Computed values

- zinc-blende boron nitride, V_N–Si_B, charge +1, spin 1/2, about Cs symmetry, nucleus: B with 4 N at 1.54 to 1.57 Å, 2.54 Å from the atom with the most spin, mean of 2 alike: r2SCAN on HSE06 geometries (remark: in a test radical the isotropic part was over 25% off the all-electron value) isotropic ¹¹B hyperfine coupling a 5.65 MHz, axial ¹¹B hyperfine coupling b (A∥ = a + 2b) 0.86 MHz